Relaxed structures from a DFT study of the etch step (*CH2)2(*O)SiF + HF(g) + H2O(g) → (*CH2)2SiF2 + *OH + H2O(g) (HF breaking the Si-O back bond, with H2O as the proton's relay; CH2 in place of two of the site's O neighbours) on α-cristobalite SiO2(101) with 4.9 single silanols per nm²

They can include metastable forms, forms that only their symmetry keeps from distorting, and reference structures, such as a clean host or a free molecule. Many lattices were held, and may come from another functional. Learned potentials proposed many of the starting structures, and made any amorphous part.

A slab (2 C, 2 F, 22 H, 62 O and 32 Si atoms), relaxed in r2SCAN+rVV10 with the first 40 atoms held:
120
Lattice="12.8567 0 0 -2.0524 12.6918 0 0 0 25" pbc="T T F"
H 7.08 2.814 6
H 3.353 5.987 6
H -0.375 9.16 6
H 8.755 12.333 6
H 1.73 0.184 6.474
H 10.859 3.357 6.474
H 7.132 6.53 6.474
H 3.405 9.703 6.474
O 5.86 1.102 7.332
O 2.133 4.275 7.332
O 11.262 7.448 7.332
O 7.535 10.621 7.332
Si 6.589 2.542 7.355
Si 2.862 5.715 7.355
Si -0.866 8.888 7.355
Si 8.264 12.061 7.355
Si 2.254 0.295 7.843
O 9.267 0.518 7.774
Si 11.383 3.467 7.843
O 5.539 3.691 7.774
Si 7.656 6.64 7.843
O 1.812 6.864 7.774
Si 3.929 9.813 7.843
O 10.941 10.037 7.774
O 0 2.816 7.898
O 9.129 5.989 7.898
O 5.402 9.162 7.898
O 1.675 12.335 7.898
Si 5.232 0.017 8.345
O 2.383 1.84 8.29
Si 1.505 3.19 8.345
O 11.512 5.013 8.29
Si 10.634 6.363 8.345
O 7.785 8.186 8.29
Si 6.907 9.536 8.345
O 4.058 11.358 8.29
O 7.806 2.577 8.414
O 4.078 5.75 8.414
O 0.351 8.923 8.414
O 9.481 12.096 8.414
Si 5.382 4.891 8.844
Si 1.651 8.066 8.844
Si 9.101 1.708 8.875
O 10.407 2.669 8.864
O 6.678 5.855 8.866
O 2.953 9.021 8.872
Si 10.783 11.241 8.852
O -0.771 12.196 8.868
O 5.15 0.656 9.805
O 1.598 3.899 9.793
O 10.7 7.038 9.807
O 6.844 10.215 9.809
O 5.238 4.285 10.338
O 1.462 7.468 10.337
O 8.907 1.138 10.384
O 10.622 10.681 10.364
O 0.342 2.151 11.201
Si 0.978 3.631 11.248
O 9.261 5.4 11.223
Si 10.055 6.806 11.261
Si 6.28 10.057 11.317
Si 4.703 0.573 11.355
O 5.543 8.605 11.393
H 6.808 1.505 11.542
O 3.539 1.702 11.638
O -0.122 4.768 11.579
O 9.057 8.018 11.609
O 1.94 11.806 11.61
O 5.246 11.212 11.746
O 11.075 0.774 11.806
Si 5.785 4.54 11.839
Si 1.992 7.647 11.85
Si 9.557 1.35 11.88
Si -1.678 10.866 11.875
O 3.473 7.024 12.046
O -0.195 10.239 12.039
O 9.682 2.963 12.126
O 7.252 3.932 12.106
O 5.915 6.12 12.137
O 2.152 9.207 12.248
C 6.207 0.963 12.276
Si 12.565 1.116 12.27
Si 8.809 4.3 12.327
Si 5.005 7.426 12.338
O 7.587 10.105 12.273
O -1.513 12.423 12.293
O 2.115 3.747 12.397
O 11.234 6.799 12.374
Si 1.327 10.585 12.448
Si -0.33 5.895 12.726
Si 8.817 9.177 12.717
Si 3.426 2.866 12.753
O 4.725 3.833 12.842
O 0.966 6.866 12.832
O 10.153 10.089 12.862
H 6.018 1.651 13.104
Si 5.138 12.248 13.068
C 8.769 0.518 13.337
O -0.238 1.821 13.75
O 9.024 4.919 13.821
H 7.498 12.612 13.814
O 5.107 7.88 13.924
H 8.518 1.329 14.036
H 9.941 4.932 14.135
O -0.684 5.156 14.138
O 8.354 8.488 14.124
O 1.495 10.89 14.064
F 5.686 10.876 14.138
O 3.179 2.182 14.219
H -0.388 4.24 14.221
H 5.997 8.163 14.197
F 3.873 12.192 14.206
H 0.558 1.638 14.262
H 1.816 11.781 14.259
H 8.778 7.657 14.365
H 4.051 8.86 14.632
H 2.898 10.06 14.688
H 4.526 10.356 14.769
H 3.815 2.388 14.908
O 3.754 9.717 15.076

A slab (2 C, 2 F, 22 H, 62 O and 32 Si atoms), relaxed in r2SCAN+rVV10 with the first 40 atoms held:
120
Lattice="12.8567 0 0 -2.0524 12.6918 0 0 0 25" pbc="T T F"
H 7.08 2.814 6
H 3.353 5.987 6
H -0.375 9.16 6
H 8.755 12.333 6
H 1.73 0.184 6.474
H 10.859 3.357 6.474
H 7.132 6.53 6.474
H 3.405 9.703 6.474
O 5.86 1.102 7.332
O 2.133 4.275 7.332
O 11.262 7.448 7.332
O 7.535 10.621 7.332
Si 6.589 2.542 7.355
Si 2.862 5.715 7.355
Si -0.866 8.888 7.355
Si 8.264 12.061 7.355
Si 2.254 0.295 7.843
O 9.267 0.518 7.774
Si 11.383 3.467 7.843
O 5.539 3.691 7.774
Si 7.656 6.64 7.843
O 1.812 6.864 7.774
Si 3.929 9.813 7.843
O 10.941 10.037 7.774
O 0 2.816 7.898
O 9.129 5.989 7.898
O 5.402 9.162 7.898
O 1.675 12.335 7.898
Si 5.232 0.017 8.345
O 2.383 1.84 8.29
Si 1.505 3.19 8.345
O 11.512 5.013 8.29
Si 10.634 6.363 8.345
O 7.785 8.186 8.29
Si 6.907 9.536 8.345
O 4.058 11.358 8.29
O 7.806 2.577 8.414
O 4.078 5.75 8.414
O 0.351 8.923 8.414
O 9.481 12.096 8.414
Si 10.781 11.24 8.849
Si 9.104 1.712 8.873
O 10.408 2.67 8.866
Si 5.379 4.891 8.858
O 6.682 5.847 8.865
Si 1.648 8.064 8.851
O 2.957 9.022 8.877
O -0.772 12.194 8.868
O 5.125 0.677 9.799
O 1.601 3.917 9.783
O 10.699 7.037 9.808
O 6.901 10.143 9.841
O 1.449 7.477 10.344
O 10.585 10.669 10.347
O 8.924 1.153 10.394
O 5.215 4.323 10.369
O 0.424 2.122 11.18
Si 1.019 3.618 11.247
O 9.237 5.396 11.199
Si 4.648 0.43 11.331
Si 10.057 6.787 11.259
O 5.743 8.227 11.252
Si 6.307 9.749 11.289
O 1.994 11.615 11.425
H 6.872 0.124 11.577
O -0.103 4.718 11.619
O 9.067 8.002 11.627
H 4.194 10.446 11.555
O 3.483 1.498 11.718
O 5.098 10.726 11.747
O 11.132 0.81 11.792
H 6.465 1.771 11.799
Si -1.684 10.843 11.846
Si 9.624 1.39 11.86
Si 5.753 4.416 11.898
Si 1.994 7.626 11.86
O 7.263 3.853 12.03
O 3.477 6.996 11.989
O -0.215 10.181 11.952
O 9.721 2.99 12.144
C 6.218 0.769 12.178
Si 12.635 1.106 12.26
Si 8.793 4.299 12.309
O 2.153 9.177 12.291
O -1.481 12.394 12.255
O 2.192 3.724 12.358
O 5.811 5.926 12.447
O 11.235 6.756 12.369
Si 5.007 7.313 12.377
O 7.498 9.969 12.364
Si 1.288 10.55 12.438
Si -0.326 5.865 12.745
Si 3.381 2.714 12.786
O 4.776 3.526 12.828
O 0.973 6.829 12.832
Si 8.831 9.134 12.76
O 10.117 10.115 12.841
H 6.984 12.143 13.153
C 8.878 0.526 13.315
O -0.153 1.801 13.738
Si 7.111 0.727 13.75
O 8.968 4.943 13.794
O 5.036 8.067 13.825
O 1.337 11.111 13.943
H 9.536 0.806 14.15
H 0.715 1.76 14.167
O 2.927 2.129 14.238
H 9.864 4.903 14.157
O -0.702 5.163 14.166
H 5.906 8.189 14.229
O 8.469 8.453 14.191
H -0.347 4.28 14.32
H 8.899 7.624 14.423
H 3.339 1.314 14.545
H 1.983 10.627 14.531
F 6.872 2.042 14.613
F 4.608 12.236 14.737
H 3.669 9.166 14.789
O 3.229 9.856 15.312
H 3.875 10.572 15.343

A slab (2 C, 2 F, 22 H, 62 O and 32 Si atoms), relaxed in r2SCAN+rVV10 with the first 40 atoms held:
120
Lattice="12.8567 0 0 -2.0524 12.6918 0 0 0 25" pbc="T T F"
H 7.08 2.814 6
H 3.353 5.987 6
H -0.375 9.16 6
H 8.755 12.333 6
H 1.73 0.184 6.474
H 10.859 3.357 6.474
H 7.132 6.53 6.474
H 3.405 9.703 6.474
O 5.86 1.102 7.332
O 2.133 4.275 7.332
O 11.262 7.448 7.332
O 7.535 10.621 7.332
Si 6.589 2.542 7.355
Si 2.862 5.715 7.355
Si -0.866 8.888 7.355
Si 8.264 12.061 7.355
Si 2.254 0.295 7.843
O 9.267 0.518 7.774
Si 11.383 3.467 7.843
O 5.539 3.691 7.774
Si 7.656 6.64 7.843
O 1.812 6.864 7.774
Si 3.929 9.813 7.843
O 10.941 10.037 7.774
O 0 2.816 7.898
O 9.129 5.989 7.898
O 5.402 9.162 7.898
O 1.675 12.335 7.898
Si 5.232 0.017 8.345
O 2.383 1.84 8.29
Si 1.505 3.19 8.345
O 11.512 5.013 8.29
Si 10.634 6.363 8.345
O 7.785 8.186 8.29
Si 6.907 9.536 8.345
O 4.058 11.358 8.29
O 7.806 2.577 8.414
O 4.078 5.75 8.414
O 0.351 8.923 8.414
O 9.481 12.096 8.414
Si 10.777 11.239 8.848
Si 9.1 1.714 8.861
O 10.407 2.668 8.867
Si 5.378 4.89 8.851
O 6.678 5.85 8.867
Si 1.651 8.067 8.857
O 2.958 9.018 8.867
O -0.773 12.188 8.867
O 5.258 0.63 9.839
O 1.572 3.915 9.784
O 10.67 7.012 9.82
O 6.909 10.151 9.837
O 5.201 4.285 10.342
O 10.535 10.67 10.34
O 8.88 1.14 10.364
O 1.462 7.519 10.368
O 0.334 2.137 11.164
Si 0.943 3.631 11.232
O 9.165 5.369 11.202
Si 4.547 0.423 11.278
Si 9.988 6.764 11.254
O 5.521 8.457 11.31
Si 6.27 9.894 11.291
O 1.742 11.673 11.272
O 3.457 1.629 11.483
O -0.168 4.751 11.581
O 8.995 7.988 11.596
O 5.233 11.079 11.65
O 11.06 0.805 11.813
Si 9.542 1.356 11.84
Si 5.685 4.459 11.877
Si 1.92 7.7 11.914
Si 11.083 10.839 11.852
O -0.328 10.143 11.983
O 7.172 3.864 12.116
O 3.395 7.078 12.144
O 9.61 2.949 12.165
Si 12.567 1.116 12.254
Si 8.721 4.284 12.328
O 5.767 6.017 12.275
O -1.558 12.395 12.25
O 2.094 3.729 12.365
O 11.139 6.74 12.389
Si 4.948 7.399 12.398
O 2.033 9.251 12.36
O 7.446 9.957 12.401
Si 1.17 10.627 12.372
H 6.239 1.608 12.457
C 5.78 0.624 12.623
Si 3.32 2.717 12.681
Si -0.396 5.872 12.735
O 4.662 3.62 12.816
O 0.873 6.87 12.83
Si 8.769 9.096 12.756
O 10.031 10.105 12.844
Si 5.119 12.16 12.861
C 8.709 0.41 13.189
H 5.266 0.69 13.59
H 7.415 12.419 13.589
O -0.201 1.819 13.727
O 8.941 4.936 13.806
O 1.259 11.414 13.788
O 5.141 7.995 13.908
H 8.465 1.114 13.996
H 3.088 0.985 14.097
H 0.677 1.788 14.135
O 2.922 1.94 14.062
H 9.855 4.923 14.13
O -0.753 5.126 14.14
H 6.053 8.126 14.207
O 8.414 8.372 14.169
F 4.816 11.294 14.193
H -0.418 4.228 14.254
H 8.823 7.519 14.356
H 1.143 10.853 14.594
H 3.944 8.684 15.148
H 3.939 10.178 15.407
O 3.564 9.353 15.749
H 2.142 9.498 15.768
F 1.166 9.724 15.75

A slab (2 C, 2 F, 22 H, 62 O and 32 Si atoms), relaxed in r2SCAN+rVV10 with the first 40 atoms held:
120
Lattice="12.8567 0 0 -2.0524 12.6918 0 0 0 25" pbc="T T F"
H 7.08 2.814 6
H 3.353 5.987 6
H -0.375 9.16 6
H 8.755 12.333 6
H 1.73 0.184 6.474
H 10.859 3.357 6.474
H 7.132 6.53 6.474
H 3.405 9.703 6.474
O 5.86 1.102 7.332
O 2.133 4.275 7.332
O 11.262 7.448 7.332
O 7.535 10.621 7.332
Si 6.589 2.542 7.355
Si 2.862 5.715 7.355
Si -0.866 8.888 7.355
Si 8.264 12.061 7.355
Si 2.254 0.295 7.843
O 9.267 0.518 7.774
Si 11.383 3.467 7.843
O 5.539 3.691 7.774
Si 7.656 6.64 7.843
O 1.812 6.864 7.774
Si 3.929 9.813 7.843
O 10.941 10.037 7.774
O 0 2.816 7.898
O 9.129 5.989 7.898
O 5.402 9.162 7.898
O 1.675 12.335 7.898
Si 5.232 0.017 8.345
O 2.383 1.84 8.29
Si 1.505 3.19 8.345
O 11.512 5.013 8.29
Si 10.634 6.363 8.345
O 7.785 8.186 8.29
Si 6.907 9.536 8.345
O 4.058 11.358 8.29
O 7.806 2.577 8.414
O 4.078 5.75 8.414
O 0.351 8.923 8.414
O 9.481 12.096 8.414
Si 5.378 4.89 8.85
Si 10.777 11.239 8.849
Si 9.099 1.713 8.863
O 10.407 2.668 8.867
O 6.679 5.849 8.867
Si 1.652 8.068 8.858
O 2.959 9.018 8.867
O -0.773 12.189 8.867
O 5.255 0.634 9.837
O 1.571 3.911 9.786
O 10.666 7.007 9.823
O 6.918 10.159 9.831
O 5.194 4.29 10.342
O 10.534 10.671 10.34
O 8.876 1.141 10.366
O 1.468 7.528 10.375
O 0.3 2.145 11.163
Si 0.93 3.632 11.229
O 9.166 5.361 11.212
O 1.711 11.678 11.241
Si 4.533 0.421 11.271
Si 9.983 6.759 11.257
O 5.512 8.459 11.273
Si 6.255 9.903 11.273
O 3.448 1.635 11.471
O -0.17 4.765 11.569
O 8.987 7.981 11.598
O 5.217 11.085 11.617
O 11.035 0.803 11.842
Si 9.511 1.344 11.857
Si 5.669 4.467 11.879
Si 1.913 7.72 11.923
Si 11.068 10.847 11.857
O -0.343 10.155 12.005
O 7.155 3.876 12.124
O 9.581 2.938 12.189
O 3.389 7.107 12.177
Si 12.545 1.123 12.261
Si 8.706 4.283 12.338
O 5.748 6.027 12.275
O -1.578 12.404 12.252
O 2.076 3.724 12.368
O 11.134 6.742 12.395
Si 4.95 7.422 12.384
O 2.015 9.271 12.374
O 7.425 9.951 12.393
Si 1.158 10.65 12.37
H 6.223 1.587 12.467
C 5.754 0.607 12.625
Si 3.308 2.715 12.676
Si -0.397 5.876 12.732
Si 8.75 9.097 12.747
O 4.643 3.63 12.816
O 0.865 6.883 12.836
O 10.01 10.109 12.841
Si 5.082 12.123 12.87
C 8.671 0.387 13.196
H 5.236 0.668 13.589
H 7.382 12.403 13.598
O -0.203 1.833 13.731
O 8.924 4.943 13.814
O 1.263 11.47 13.762
O 5.189 8.048 13.878
H 8.424 1.09 14.003
H 3.084 0.979 14.085
H 0.682 1.796 14.127
O 2.911 1.933 14.054
H 9.836 4.923 14.141
O -0.734 5.116 14.134
H 6.108 8.222 14.136
H -0.434 4.2 14.211
O 8.386 8.376 14.162
F 4.762 11.218 14.153
H 8.779 7.515 14.344
H 1.356 10.963 14.604
H 4.068 8.525 15.14
O 3.493 8.602 15.932
H 2.361 9.5 15.9
F 1.56 10.085 15.923
H 3.231 7.702 16.149

A slab (2 C, 2 F, 22 H, 62 O and 32 Si atoms), relaxed in r2SCAN+rVV10 with the first 40 atoms held:
120
Lattice="12.8567 0 0 -2.0524 12.6918 0 0 0 25" pbc="T T F"
H 7.08 2.814 6
H 3.353 5.987 6
H -0.375 9.16 6
H 8.755 12.333 6
H 1.73 0.184 6.474
H 10.859 3.357 6.474
H 7.132 6.53 6.474
H 3.405 9.703 6.474
O 5.86 1.102 7.332
O 2.133 4.275 7.332
O 11.262 7.448 7.332
O 7.535 10.621 7.332
Si 6.589 2.542 7.355
Si 2.862 5.715 7.355
Si -0.866 8.888 7.355
Si 8.264 12.061 7.355
Si 2.254 0.295 7.843
O 9.267 0.518 7.774
Si 11.383 3.467 7.843
O 5.539 3.691 7.774
Si 7.656 6.64 7.843
O 1.812 6.864 7.774
Si 3.929 9.813 7.843
O 10.941 10.037 7.774
O 0 2.816 7.898
O 9.129 5.989 7.898
O 5.402 9.162 7.898
O 1.675 12.335 7.898
Si 5.232 0.017 8.345
O 2.383 1.84 8.29
Si 1.505 3.19 8.345
O 11.512 5.013 8.29
Si 10.634 6.363 8.345
O 7.785 8.186 8.29
Si 6.907 9.536 8.345
O 4.058 11.358 8.29
O 7.806 2.577 8.414
O 4.078 5.75 8.414
O 0.351 8.923 8.414
O 9.481 12.096 8.414
Si 1.648 8.069 8.841
Si 10.778 11.239 8.846
Si 9.097 1.71 8.863
O 10.405 2.667 8.867
Si 5.379 4.893 8.855
O 6.681 5.849 8.867
O 2.959 9.013 8.871
O -0.774 12.193 8.864
O 5.28 0.63 9.84
O 1.535 3.898 9.799
O 10.664 7.014 9.821
O 6.976 10.142 9.836
O 1.413 7.503 10.34
O 10.572 10.641 10.328
O 8.864 1.115 10.354
O 5.192 4.341 10.366
Si 4.594 0.409 11.29
O 0.367 2.145 11.287
Si 0.985 3.629 11.287
O 9.289 5.326 11.265
Si 10.049 6.753 11.284
O 5.586 8.43 11.282
Si 6.349 9.862 11.285
O 1.761 11.675 11.255
O 3.523 1.623 11.518
O 5.295 11.038 11.614
O 11.079 0.723 11.708
O -0.11 4.749 11.694
O 9.021 7.936 11.666
Si 9.565 1.285 11.82
Si 1.981 7.702 11.833
Si -1.713 10.823 11.83
Si 5.722 4.474 11.892
O 7.213 3.872 12.039
O 3.439 7.024 11.967
O -0.268 10.114 11.968
O 9.63 2.873 12.167
O -1.497 12.379 12.205
Si 12.549 1.054 12.271
Si 8.764 4.222 12.334
O 2.13 9.246 12.283
Si 1.23 10.603 12.346
O 2.194 3.755 12.353
O 5.785 6.018 12.38
O 11.25 6.787 12.368
Si 4.96 7.401 12.358
O 7.491 9.885 12.43
H 6.265 1.54 12.575
C 5.817 0.541 12.657
Si 3.387 2.72 12.708
O 4.741 3.607 12.844
Si -0.307 5.926 12.78
Si 8.854 9.08 12.808
O 10.092 10.113 12.829
O 0.988 6.913 12.859
Si 5.165 12.073 12.864
C 8.758 0.326 13.186
H 5.267 0.533 13.607
H 7.474 12.337 13.569
O 12.439 1.618 13.785
O 8.897 4.811 13.844
O 1.353 11.332 13.785
O 5.021 8.038 13.867
H 8.536 1.033 13.996
H 5.028 9.002 13.969
O 2.988 1.982 14.102
F 4.871 11.093 14.12
H 3.103 1.024 14.153
H 0.394 1.867 14.24
H 9.781 4.8 14.228
O -0.549 5.235 14.232
O 8.763 8.449 14.293
H 8.169 7.705 14.429
H 2.087 7.047 14.529
H 1.423 10.751 14.576
H 3.504 7.567 14.877
H -0.513 5.789 15.016
O 2.605 7.453 15.243
H 2.011 8.754 15.571
F 1.581 9.622 15.779

A slab (2 C, 2 F, 22 H, 62 O and 32 Si atoms), relaxed in r2SCAN+rVV10 with the first 40 atoms held:
120
Lattice="12.8567 0 0 -2.0524 12.6918 0 0 0 25" pbc="T T F"
H 7.08 2.814 6
H 3.353 5.987 6
H -0.375 9.16 6
H 8.755 12.333 6
H 1.73 0.184 6.474
H 10.859 3.357 6.474
H 7.132 6.53 6.474
H 3.405 9.703 6.474
O 5.86 1.102 7.332
O 2.133 4.275 7.332
O 11.262 7.448 7.332
O 7.535 10.621 7.332
Si 6.589 2.542 7.355
Si 2.862 5.715 7.355
Si -0.866 8.888 7.355
Si 8.264 12.061 7.355
Si 2.254 0.295 7.843
O 9.267 0.518 7.774
Si 11.383 3.467 7.843
O 5.539 3.691 7.774
Si 7.656 6.64 7.843
O 1.812 6.864 7.774
Si 3.929 9.813 7.843
O 10.941 10.037 7.774
O 0 2.816 7.898
O 9.129 5.989 7.898
O 5.402 9.162 7.898
O 1.675 12.335 7.898
Si 5.232 0.017 8.345
O 2.383 1.84 8.29
Si 1.505 3.19 8.345
O 11.512 5.013 8.29
Si 10.634 6.363 8.345
O 7.785 8.186 8.29
Si 6.907 9.536 8.345
O 4.058 11.358 8.29
O 7.806 2.577 8.414
O 4.078 5.75 8.414
O 0.351 8.923 8.414
O 9.481 12.096 8.414
Si 5.38 4.894 8.849
Si 1.645 8.065 8.849
Si 10.78 11.24 8.847
Si 9.098 1.713 8.863
O 10.409 2.665 8.868
O 6.681 5.85 8.867
O 2.955 9.015 8.87
O -0.772 12.193 8.867
O 5.23 0.627 9.842
O 1.596 3.9 9.791
O 10.685 7.018 9.816
O 6.932 10.125 9.848
O 5.213 4.306 10.348
O 1.392 7.498 10.34
O 10.577 10.68 10.348
O 8.863 1.144 10.366
O 0.385 2.098 11.17
Si 0.983 3.595 11.241
O 9.255 5.326 11.199
Si 4.599 0.412 11.316
Si 10.04 6.742 11.262
Si 6.328 9.873 11.323
O 5.549 8.457 11.362
O 1.828 11.643 11.365
O 3.472 1.577 11.585
O -0.146 4.689 11.596
O 9.03 7.94 11.631
O 11.087 0.765 11.695
O 5.31 11.079 11.664
Si 9.57 1.32 11.827
Si 5.739 4.493 11.869
O 3.424 6.954 11.911
Si 1.952 7.608 11.852
Si -1.725 10.826 11.859
O -0.268 10.148 11.989
O 7.218 3.868 12.071
Si 12.565 1.08 12.221
O 9.644 2.908 12.187
H 6.369 1.62 12.319
Si 8.769 4.258 12.32
O 5.823 6.038 12.306
O 2.09 9.152 12.336
O -1.526 12.38 12.3
O 2.133 3.696 12.376
O 11.213 6.721 12.375
Si 4.912 7.376 12.388
O 7.513 9.902 12.425
Si 1.251 10.529 12.391
C 5.888 0.67 12.584
Si 3.394 2.739 12.709
Si -0.351 5.825 12.741
O 4.723 3.652 12.816
O 0.946 6.789 12.826
Si 8.844 9.053 12.798
O 10.089 10.091 12.842
Si 5.174 12.153 12.879
C 8.792 0.362 13.201
H 5.411 0.835 13.559
H 7.495 12.346 13.56
O 12.548 1.803 13.694
O 8.941 4.921 13.799
O 4.769 7.911 13.895
O 1.399 11.079 13.925
H 8.593 1.059 14.025
O 3.138 1.967 14.134
H 9.845 4.966 14.142
O -0.699 5.083 14.149
H 1.09 11.973 14.11
H -0.466 4.146 14.196
O 8.698 8.36 14.247
F 4.757 11.318 14.177
H 0.379 1.513 14.302
H 8.575 7.407 14.293
H 5.411 8.371 14.47
H 3.333 2.46 14.936
H 3.249 8.726 14.929
H 2.684 10.116 15.209
O 3.116 9.366 15.646
F 5.598 9.31 15.944
H 4.638 9.492 15.928

A slab (2 C, 2 F, 20 H, 61 O and 32 Si atoms), relaxed in r2SCAN+rVV10 with the first 40 atoms held:
117
Lattice="12.8567 0 0 -2.0524 12.6918 0 0 0 25" pbc="T T F"
H 7.08 2.814 6
H 3.353 5.987 6
H -0.375 9.16 6
H 8.755 12.333 6
H 1.73 0.184 6.474
H 10.859 3.357 6.474
H 7.132 6.53 6.474
H 3.405 9.703 6.474
O 5.86 1.102 7.332
O 2.133 4.275 7.332
O 11.262 7.448 7.332
O 7.535 10.621 7.332
Si 6.589 2.542 7.355
Si 2.862 5.715 7.355
Si -0.866 8.888 7.355
Si 8.264 12.061 7.355
Si 2.254 0.295 7.843
O 9.267 0.518 7.774
Si 11.383 3.467 7.843
O 5.539 3.691 7.774
Si 7.656 6.64 7.843
O 1.812 6.864 7.774
Si 3.929 9.813 7.843
O 10.941 10.037 7.774
O 0 2.816 7.898
O 9.129 5.989 7.898
O 5.402 9.162 7.898
O 1.675 12.335 7.898
Si 5.232 0.017 8.345
O 2.383 1.84 8.29
Si 1.505 3.19 8.345
O 11.512 5.013 8.29
Si 10.634 6.363 8.345
O 7.785 8.186 8.29
Si 6.907 9.536 8.345
O 4.058 11.358 8.29
O 7.806 2.577 8.414
O 4.078 5.75 8.414
O 0.351 8.923 8.414
O 9.481 12.096 8.414
Si 1.649 8.064 8.85
Si 10.783 11.24 8.85
Si 9.103 1.71 8.876
O 10.407 2.669 8.868
Si 5.381 4.893 8.854
O 6.683 5.848 8.864
O 2.955 9.023 8.874
O -0.772 12.195 8.869
O 5.088 0.689 9.793
O 1.594 3.905 9.789
O 10.697 7.032 9.81
O 6.932 10.163 9.83
O 1.453 7.476 10.342
O 10.605 10.662 10.348
O 8.917 1.146 10.396
O 5.224 4.325 10.365
O 0.39 2.13 11.205
O 9.292 5.351 11.212
O 5.688 8.288 11.213
Si 4.634 0.465 11.334
Si 1.003 3.621 11.254
Si 10.067 6.77 11.264
Si 6.303 9.786 11.267
H 6.888 0.334 11.446
O 1.974 11.653 11.465
O -0.105 4.738 11.617
O 9.049 7.964 11.63
H 4.228 10.455 11.701
O 5.12 10.821 11.661
O 11.11 0.788 11.807
O 3.492 1.547 11.757
Si 9.591 1.343 11.883
Si 5.77 4.468 11.885
Si 2.012 7.632 11.854
Si -1.692 10.838 11.857
H 6.377 1.874 12.013
O 7.267 3.879 12.049
O 3.487 6.991 11.984
O -0.22 10.184 12.006
C 6.207 0.803 12.165
O 9.681 2.935 12.21
Si 12.61 1.098 12.274
Si 8.806 4.283 12.333
O 2.177 9.195 12.252
O -1.497 12.391 12.262
O 2.17 3.733 12.369
O 5.854 5.988 12.391
O 11.246 6.777 12.372
Si 5.012 7.358 12.365
O 7.493 9.95 12.355
Si 1.294 10.546 12.439
Si -0.314 5.886 12.746
Si 3.398 2.78 12.809
O 4.783 3.609 12.835
O 0.983 6.853 12.831
Si 8.82 9.107 12.755
O 10.103 10.095 12.832
H 7.084 12.056 13.162
C 8.86 0.414 13.319
Si 7.064 0.443 13.71
O -0.183 1.776 13.76
O 8.986 4.949 13.809
O 5.038 8.11 13.797
O 1.32 11.052 13.979
H 9.461 0.756 14.173
H 0.655 1.665 14.23
H 9.886 4.919 14.165
O -0.688 5.187 14.169
H 5.895 8.296 14.199
O 8.472 8.436 14.192
O 3 2.261 14.299
H -0.301 4.321 14.343
H 8.834 7.564 14.383
H 2.17 11.022 14.431
F 4.507 11.785 14.41
F 6.732 1.561 14.804
H 3.687 1.872 14.848
